Crystal & System & Method & Remark & Result \\
\hline
bare Pt(111) & reaction EtOH → C2H5O* + H* (by C-H scission; EtOH = ethanol), 1.07 nm² cell, gas at 10 Pa & transition-state theory on optB88-vdW//r2SCAN+rVV10 & r2SCAN+rVV10 missed its lab check on sticking probabilities; assumes that the H is carried off; its electronic state is in doubt & log10(net TOF / s⁻¹) at 150 °C, without competing reactions 2.2; log10(net TOF / s⁻¹) at 250 °C, without competing reactions 2.0; log10(net TOF / s⁻¹) at 350 °C, without competing reactions 1.9; log10(net TOF / s⁻¹) at 450 °C, without competing reactions 1.8 \\
clean (110) facet of Mo & reaction MoCl5 → MoCl4* + Cl* at a full inhibitor layer of butanal (bound by butanal → C4H7O* + ½ H2; 5.9 per nm²), less one molecule per cell,, 1.54 nm² slab cell, gas phase at 10 Pa & transition-state theory on optB88-vdW//r2SCAN+rVV10 & not checked against measurements; each molecule is taken to wait as the bound ion; from a constrained structure, not a true saddle; other bonds change too; the adsorbed precursor is ionized, so this holds only at about one per cell; the inhibitors move aside, over an unknown barrier; the product can fall back, so it assumes a further step that takes 1 s; the top may be a constrained point on the way into the layer; with estimated vibrations & log10(net TOF / s⁻¹) at 250 °C, without competing reactions -1.7; log10(net TOF / s⁻¹) at 400 °C, without competing reactions 0.0; log10(net TOF / s⁻¹) at 550 °C, without competing reactions -1.3 \\
a-Al$_{2}$O$_{3}$ (7.2 OH/nm²) & reaction O-[C4H11Si]* + MoCl5 → O-MoCl4* + [C4H11Si]Cl at a full inhibitor layer of butylsilane (bound by SiH3(nBu) + H* → SiC4H11* + H2; 2.7 per nm²), 1.11 nm² slab cell, gas phase at 10 Pa & transition-state theory on optB88-vdW//r2SCAN+rVV10 & not checked against measurements; an unconfirmed saddle; one patch of a glass that a learned potential made; the separated products may be too high; the slab has a lower form; with estimated vibrations & log10(net TOF / s⁻¹) at 250 °C, without competing reactions 2.0; log10(net TOF / s⁻¹) at 400 °C, without competing reactions 1.2; log10(net TOF / s⁻¹) at 550 °C, without competing reactions 0.7 \\
clean (0001) facet of Ru & reaction MoCl5 → MoCl4* + Cl* at a full inhibitor layer of trimethoxy(propyl)silane (bound by Si(nPr)(OMe)3 → SiC6H15O3* + ½ H2; 1.9 per nm²), 1.57 nm² slab cell, gas phase at 10 Pa & transition-state theory on r2SCAN+rVV10 & not checked against measurements; an unconfirmed saddle; the inhibitors move aside, over an unknown barrier; the product can fall back, so it assumes a further step that takes 1 s; with estimated vibrations & log10(net TOF / s⁻¹) at 250 °C, without competing reactions 0.9; log10(net TOF / s⁻¹) at 400 °C, without competing reactions 0.8; log10(net TOF / s⁻¹) at 550 °C, without competing reactions 0.8 \\
clean (0001) facet of Co & reaction Hf(NMe2)4 → C8H23HfN4* + H* (by C-H scission; Hf(NMe2)4 = tetrakis(dimethylamido)hafnium) at a full inhibitor layer of 3-hexyne (bound by hexyne → C6H9* + ½ H2; 3.4 per nm²), 1.47 nm² slab cell, gas phase at 10 Pa & transition-state theory on rev-vdW-DF2//r2SCAN+rVV10 & not checked against measurements; a higher saddle may lie on the way; a product has no bond to the surface, and might desorb; assumes that the H is carried off; with estimated vibrations & log10(net TOF / s⁻¹) at 150 °C, without competing reactions -25.3; log10(net TOF / s⁻¹) at 250 °C, without competing reactions -21.5; log10(net TOF / s⁻¹) at 350 °C, without competing reactions -18.9 \\
clean (110) facet of W & reaction [C2H6N]* + Hf(OiPr)4 → OiPr* + [C2H6N]Hf(OiPr)3 (Hf(OiPr)4 = tetraisopropoxohafnium) at a full inhibitor layer of bis(dimethylamino)dimethylsilane (bound by SiMe2(NMe2)2 → SiC4H12N* + C2H6N*; 1.3 per nm²), 1.48 nm² slab cell, gas phase at 10 Pa & transition-state theory on rev-vdW-DF2//r2SCAN+rVV10 & not checked against measurements; from a constrained structure, not a true saddle; with estimated vibrations & log10(net TOF / s⁻¹) at 150 °C, without competing reactions -22.1; log10(net TOF / s⁻¹) at 250 °C, without competing reactions -19.0; log10(net TOF / s⁻¹) at 350 °C, without competing reactions -16.9 \\
a-SiO$_{2}$ (4.1 OH/nm²) & reaction O-H* + MoO2Br2 → O-MoO2Br* + HBr at a full inhibitor layer of bis(dimethylamino)dimethylsilane (bound by SiMe2(NMe2)2 + H* → SiC4H12N* + C2H7N; 2.1 per nm²), less one molecule per cell,, 1.45 nm² slab cell, gas phase at 10 Pa & transition-state theory on optB88-vdW//r2SCAN+rVV10 & not checked against measurements; a higher saddle may lie on the way; an unconfirmed saddle; one patch of a glass that a learned potential made; the reference layer relaxed to a lower form; the slab has a lower form; with estimated vibrations & log10(net TOF / s⁻¹) at 250 °C, without competing reactions -0.1; log10(net TOF / s⁻¹) at 400 °C, without competing reactions -0.4; log10(net TOF / s⁻¹) at 550 °C, without competing reactions -0.5 \\
amorphous Si3N4 with 4.3 NH2 and 4.3 NH per nm² & reaction HexSH → C6H13S* + H* (by S-H scission, opening one of the surface's Si-N bonds; HexSH = hexanethiol), 1.16 nm² cell, gas at 10 Pa & transition-state theory on optB88-vdW//r2SCAN+rVV10 & r2SCAN+rVV10 missed its lab check on sticking probabilities; its edge-sharing tetrahedra may be unusually reactive; one patch of a glass that a learned potential made; the product can fall back, so it assumes a further step that takes 1 s; the slab has a lower form; with estimated vibrations & log10(net TOF / s⁻¹) at 150 °C, without competing reactions -4.1; log10(net TOF / s⁻¹) at 250 °C, without competing reactions -6.2; log10(net TOF / s⁻¹) at 350 °C, without competing reactions -7.7; log10(net TOF / s⁻¹) at 450 °C, without competing reactions -8.8 \\
TiN(111), with a full layer of O in the places of the next N, and H on one O in three & reaction O-H* + RuCpEt(CO)2 → O-Ru(C5H5)(CO)2* + C2H6 (RuCpEt(CO)2 = dicarbonyl(cyclopentadienyl)(ethyl)ruthenium), 0.93 nm² cell, gas at 10 Pa & transition-state theory on rev-vdW-DF2//r2SCAN+rVV10 & this method missed its lab check on sticking probabilities; a structure isn't fully relaxed; with estimated vibrations & log10(net TOF / s⁻¹) at 150 °C, without competing reactions -24.0; log10(net TOF / s⁻¹) at 250 °C, without competing reactions -19.9; log10(net TOF / s⁻¹) at 350 °C, without competing reactions -17.1; log10(net TOF / s⁻¹) at 450 °C, without competing reactions -15.1 \\
wurtzite-phase ZnO(0001) hydroxylated to a coverage of 5.6 bridge-bonded OH per nm² & reaction OH* + aniline → NHPh* + H2O, 1.08 nm² slab cell, gas phase at 10 Pa & transition-state theory on ωB97M-V//r2SCAN+rVV10 & r2SCAN+rVV10 missed its lab check on sticking probabilities; includes a rearrangement of the surface; no saddle was found; the polar slab has an unscreened field & log10(net TOF / s⁻¹) at 150 °C, without competing reactions 1.5; log10(net TOF / s⁻¹) at 250 °C, without competing reactions 4.1; log10(net TOF / s⁻¹) at 350 °C, without competing reactions 4.2; log10(net TOF / s⁻¹) at 450 °C, without competing reactions 4.1 \\
amorphous Ta2O5 with 4.7 OH per nm² & reaction O-[C3H9Si]* + Ru(EtCp)2 → O-Ru(EtCp)* + [C3H9Si]EtCp (Ru(EtCp)2 = bis(ethylcyclopentadienyl)ruthenium) at a full inhibitor layer of (dimethylamino)trimethylsilane (bound by SiMe3(NMe2) + H* → SiC3H9* + C2H7N; 3.9 per nm²), less one molecule per cell,, 1.27 nm² cell, gas at 10 Pa & transition-state theory on r2SCAN+rVV10 & not checked against measurements; a higher saddle may lie on the way; crowded by its periodic images; from a constrained structure, not a true saddle; one patch of a glass that a learned potential made; the slab has a lower form; with estimated vibrations & log10(net TOF / s⁻¹) at 150 °C, without competing reactions -31.5; log10(net TOF / s⁻¹) at 250 °C, without competing reactions -25.6; log10(net TOF / s⁻¹) at 350 °C, without competing reactions -21.8 \\
bare Cu(111) & reaction MoCl5 → MoCl4* + Cl* at a full inhibitor layer of acetic acid (bound by AcOH → C2H3O2* + ½ H2; 6.7 per nm²), 1.48 nm² cell, gas at 10 Pa & transition-state theory on optB88-vdW//r2SCAN+rVV10 & not checked against measurements; the adsorbed precursor is ionized, so this holds only at about one per cell; the inhibitors move aside, over an unknown barrier; the product can fall back, so it assumes a further step that takes 1 s; with estimated vibrations & log10(net TOF / s⁻¹) at 250 °C, without competing reactions -5.7; log10(net TOF / s⁻¹) at 400 °C, without competing reactions -7.4; log10(net TOF / s⁻¹) at 550 °C, without competing reactions -8.5 \\
a-HfO$_{2}$ (6.7 OH/nm²) & reaction C6H11* + H2 → C6H12 + H* at a full inhibitor layer of 3-hexyne (bound by hexyne + H* → C6H11*; 2.5 per nm²), 1.19 nm² slab cell, gas phase at 10 Pa & transition-state theory on HSE06-D3(BJ)//r2SCAN+rVV10 & r2SCAN+rVV10 missed its lab check on layers' densities and losses; a higher saddle may lie on the way; one patch of a glass that a learned potential made; with estimated vibrations & log10(net TOF / s⁻¹) at 150 °C, without competing reactions -30.8; log10(net TOF / s⁻¹) at 250 °C, without competing reactions -24.4; log10(net TOF / s⁻¹) at 350 °C, without competing reactions -20.0; log10(net TOF / s⁻¹) at 450 °C, without competing reactions -16.8 \\
Cu2O(100) with 5.6 bridging OH per nm² (a model of copper's native oxide) & reaction C6H11O* + H2O → C6H12O + OH* at a full inhibitor layer of 3-hexyne (bound by hexyne + H* → C6H11*; 2.8 per nm²), 1.43 nm² cell, gas at 10 Pa & transition-state theory on rev-vdW-DF2//r2SCAN+rVV10 & r2SCAN+rVV10 missed its lab check on layers' densities and losses; the adsorbed and transition states count from slightly different forms of the surface; the reference surface relaxed to a lower form & log10(net TOF / s⁻¹) at 150 °C, without competing reactions -4.9; log10(net TOF / s⁻¹) at 250 °C, without competing reactions -3.9; log10(net TOF / s⁻¹) at 350 °C, without competing reactions -3.1; log10(net TOF / s⁻¹) at 450 °C, without competing reactions -2.6 \\
monoclinic ZrO$_{2}$($\bar{1}$11), hydroxylated (4.5 bridging OH per nm²) & reaction O-H* + Hf(NO3)4 → O-Hf(NO3)3* + HNO3, 1.33 nm² slab cell, gas phase at 10 Pa & transition-state theory on ωB97M-V//r2SCAN+rVV10 & r2SCAN+rVV10 missed its lab check on sticking probabilities; a higher saddle may lie on the way; a lower path may exist; includes a rearrangement of the surface; the adsorbed molecule has a nearly broken bond; the saddle may be that of another motion & log10(net TOF / s⁻¹) at 150 °C, without competing reactions -13.7; log10(net TOF / s⁻¹) at 250 °C, without competing reactions -7.5; log10(net TOF / s⁻¹) at 350 °C, without competing reactions -3.2; log10(net TOF / s⁻¹) at 450 °C, without competing reactions -0.2 \\
W native oxide, modeled as a-WO$_{3}$ with 4.1 OH/nm² & reaction C3H9Si* + H2 → C3H10Si + H* at a full inhibitor layer of (dimethylamino)trimethylsilane (bound by SiMe3(NMe2) + H* → SiC3H9* + C2H7N; 2.7 per nm²), 1.46 nm² slab cell, gas phase at 10 Pa & transition-state theory on r2SCAN+rVV10 & this method missed its lab check on layers' densities and losses; a higher saddle may lie on the way; one patch of a glass that a learned potential made; the loss may only thin the layer & log10(net TOF / s⁻¹) at 150 °C, without competing reactions -24.4; log10(net TOF / s⁻¹) at 250 °C, without competing reactions -19.2; log10(net TOF / s⁻¹) at 350 °C, without competing reactions -15.6; log10(net TOF / s⁻¹) at 450 °C, without competing reactions -13.0 \\
disordered RuO$_{2}$ adlayer on Ru(0001) with surface OH coverage of 3.8 per nm² (model of native RuOx on Ru) & reaction O-H* + Ru(tmm)(CO)3 → O-Ru(CO)3(tmm·H)* (Ru(tmm)(CO)3 = tricarbonyl(trimethylenemethane)ruthenium) at a full inhibitor layer of butanethiol (bound by BuSH + OH* → C4H9S* + H2O; 3.8 per nm²), less one molecule per cell,, 1.57 nm² slab cell, gas phase at 10 Pa & transition-state theory on rev-vdW-DF2//r2SCAN+rVV10 & not checked against measurements; a higher saddle may lie on the way; an unconfirmed saddle; its electronic state is in doubt; one patch of a glass that a learned potential made; the product can fall back, so it assumes a further step that takes 1 s; the reference layer relaxed to a lower form; with estimated vibrations & log10(net TOF / s⁻¹) at 150 °C, without competing reactions -27.5; log10(net TOF / s⁻¹) at 250 °C, without competing reactions -24.9; log10(net TOF / s⁻¹) at 350 °C, without competing reactions -23.2 \\
amorphous MoO$_{3}$ with 4.1 OH/nm² (model of the native oxide on Mo) & reaction OH* + EtOH → OEt* + H2O (EtOH = ethanol), 1.46 nm² slab cell, gas phase at 10 Pa & transition-state theory on optB88-vdW//r2SCAN+rVV10 & r2SCAN+rVV10 missed its lab check on sticking probabilities; one patch of a glass that a learned potential made & log10(net TOF / s⁻¹) at 150 °C, without competing reactions 1.9; log10(net TOF / s⁻¹) at 250 °C, without competing reactions 2.0; log10(net TOF / s⁻¹) at 350 °C, without competing reactions 1.7; log10(net TOF / s⁻¹) at 450 °C, without competing reactions 1.5 \\
Si(100)-(2×1), with one H on each dimer atom, carrying the product of Si-H* + RuCpEt(CO)2 → Si-RuEt(CO)2* + CpH & reaction RuEt(CO)2* + H2 → RuH(CO)2* + C2H6 (with further changes of bonds), 1.18 nm² cell, gas at 10 Pa & transition-state theory on HSE06-D3(BJ)//r2SCAN+rVV10 & not checked against measurements; a lower path may exist; includes a rearrangement of the surface; other bonds change too & log10(net TOF / s⁻¹) at 150 °C, without competing reactions 2.5; log10(net TOF / s⁻¹) at 250 °C, without competing reactions 2.5; log10(net TOF / s⁻¹) at 350 °C, without competing reactions 2.5; log10(net TOF / s⁻¹) at 450 °C, without competing reactions 2.5 \\